Simulation summary

hexagonal Ni3N by rev-vdW-DF2 (remark: not checked against measurements) => heat of formation at 298 K from solid nickel and N2 gas at 1 bar, with harmonic phonons -0.020 eV/atom